Calculations on one impact of a neutral 15 eV Ar atom on bare W(110) (incident along the normal, on a line that passes 0.87 Å from W at the top and 0.84 Å from W 2.1 Å below the top, slab at 0 K, at the moment of the greatest force on the projectile) with r²SCAN molecular dynamics (remark: one trajectory, not a mean) yield a projectile force F_proj of 35.3 eV/Å, an instantaneous distance of the projectile from the nearest tungsten atom of 1.72 angstrom, a projectile depth below the topmost host atom (negative if above) of -1.41 angstrom and a kinetic energy E_kin of the bombarding particle of 3.21 eV.
With DFT-r2SCAN, we obtain for a Mn_Ni center in nickel monosilicide (Pnma) an Ω_rel (supercell size: 192 sites) of 1.3 Å³, a nearest defect atom–Si distance of 2.25 angstrom, a Δr(Mn), displacement of the defect atom from the site centre of 0.06 angstrom, a Bader charge on the Mn point-defect atom of 0.04 e and a m_loc(Mn defect), sign relative to the total moment of the cell of 1.48 Bohr magnetons.
Calculations on the Hᵢ–V_Si center in 4H-carborundum (4H polytype, charge -1, C3v symmetry, atom: the defect's H, with 1 C as neighbours) with DFT-r2SCAN (remark: the ground state's spin is unsure) yield a largest principal self-force constant with all other atoms frozen of 31.4 eV/Å², an on-site force constant along the intermediate principal axis (all other atoms fixed) of 3.44 eV/Å², a self-force constant along the softest principal axis with the rest of the lattice frozen of 3.39 eV/Å² and a harmonic ZPE(H) − ZPE(D) of 85 meV.
Calculations on a regular Ga-O bond near the interface of amorphous Al2O3 on amorphous InGaZn4O7 (0.3 Å into the amorphous InGaZn4O7 from interface 1, total charge 0, reaction: Ga-O + H2 → Ga-H + H-O) with DFT-r2SCAN (remark: one path at one site in one model; an end point may not be fully relaxed; not checked against measurements) yield an EIS relative to neutral site + H₂(g) of 1.11 eV and a TS energy referenced to the separated reactants, neutral site and gas-phase H₂ of 2.09 eV.
With ωB97M-V//ωB97X-D3(BJ), we obtain for an intermediate in the gas-phase ligand-exchange reaction Al(C₂H₅)₃ + Al(CH₃)₃ → Al(C₂H₅)₂(CH₃) + Al(C₂H₅)(CH₃)₂ (spin multiplicity 1, containing both the breaking and the forming bonds) (remark: not checked against measurements) an enthalpy change from the free reactants at 298 K of -90.1 kJ/mol.
With DFT-r2SCAN, we obtain for an O atom (bonded to 2 Ga and 1 Zn; 3.39 Å from the defect) at an O vacancy (charge +2; the missing O was bonded to 3 Ga; nearest metals Ga at 2.5 Å, Ga at 2.7 Å, Ga at 3.3 Å, Zn at 3.3 Å and Zn at 3.4 Å) in amorphous In-Ga-Zn oxide (In:Ga:Zn = 1:2:1) (remark: such values missed their lab check; a learned potential made the glass; includes a lasting rearrangement of the glass) a ¹⁷O quadrupolar coupling constant C_Q of 4.67 MHz and an asymmetry ηQ of the quadrupole coupling tensor of 0.56.
Calculations on a Ga atom (with a share of the trapped electrons; neighbours O at 1.85, 1.93 and 1.97 Å; nearest metal Zn at 2.42 Å; 1.53 Å from the defect) at an O vacancy (charge 0; the missing O was bonded to 1 Ga and 3 Zn; nearest metals Ga at 1.5 Å, Zn at 1.5 Å, Zn at 2.6 Å, Zn at 2.7 Å and Ga at 3.6 Å) in amorphous InGaZnO4 with r²SCAN ΔSCF (remark: not checked against measurements; a learned potential made the glass) yield an EB(Ga 2p) − ⟨EB(Ga 2p, defect-free film)⟩ of -0.26 eV.
With DFT-r2SCAN, we obtain for an In atom (bonded to 6 O; 2.58 Å from the defect) at interstitial H (charge +1; as a hydroxyl; nearest metals Zn at 2.2 Å, Zn at 2.5 Å, In at 2.6 Å, In at 2.8 Å and In at 2.8 Å) in amorphous In-Ga-Zn oxide (In:Ga:Zn = 1:1:2) (remark: not checked against measurements; a learned potential made the glass; without the cell's charged background, about 0.2 eV higher per unit of positive charge; with the core hole its sign may differ) an initial-state In 1s core-level binding energy shift relative to the In average in the defect-free film of -0.03 eV and a defect-induced initial-state shift in the In 1s binding energy of the same atom of 0.15 eV.
Calculations on a Ga atom (bonded to 3 C, and to O of the surface) of intact adsorbed GaEt3 on clean monoclinic HfO₂(1̄11) slab (adsorption density 0.76 nm⁻²) with PBEsol ΔSCF on r²SCAN+rVV10 geometries (remark: not checked against measurements) yield a core-level Ga 2p3/2 binding-energy shift (relative to Ga bonded to 3 C in gaseous GaEt3) of -1.68 eV.
With HSE06//r²SCAN+rVV10, we obtain for the reaction HCl(g) → HCl(surface, split or whole) on SiO₂(0001) (α-quartz, 9.7 geminal silanols per nm² as prepared) after adsorption of HCl to a coverage of 1.4 per nm² (in-plane supercell area: 1.44 nm2) (remark: not checked against measurements) a coverage-averaged reaction energy, 0 → this coverage of -0.17 eV and a coverage-averaged reaction energy, 0.7 nm⁻² → this coverage of -0.17 eV.
Calculations on HCl* → Cl* + H* on Si-terminated NiSi₂(111) with optB88-vdW//rev-vdW-DF2 (remark: not checked against measurements) yield a reaction energy with each species adsorbed separately of -1.44 eV.
With ωB97M-V/SMD//B3LYP-D4, we obtain for Sc–O bond cleavage in Sc(OH)F(H₂O)-OSc(OH)₂(H₂O) (a cluster model of Sc₂O₃) by H₃PO₄ in aqueous solution (1 M etchant, 3 more waters treated explicitly, bond from the metal to the incoming group forms first) (remark: this method missed its lab check; the change with temperature is unreliable; rough, as its top isn't a saddle; the metal has fewer neighbors than in many solids, so may react far more easily than its film; the metal may hold too few waters; ωB97M-V's barriers on metals are below measured ones; forms with a further bridge, which can be much lower, were left out) a Gibbs free energy of activation ΔG‡ at 80 °C for the greatest climb from the reactants or any previously reached minimum of 34.2 kJ/mol, a base-10 logarithm of the per-bond Eyring rate in s⁻¹ at 80 °C and an etchant concentration of 1 mol L⁻¹ of 7.8, a Gibbs free energy of activation ΔG‡ at 160 °C for the greatest climb from the reactants or any previously reached minimum of 33.6 kJ/mol and a base-10 logarithm of the per-bond Eyring rate in s⁻¹ at 160 °C and an etchant concentration of 1 mol L⁻¹ of 8.9.